DFT results

- TaZr2TiN4 (space group Pmm2): PBEsol+DMFT largest long-lived d-shell local moment in the paramagnetic state 0.082 μB, highest instantaneous on-site magnetic moment of the d electrons 1.424 μB, mass enhancement m*/m 1.043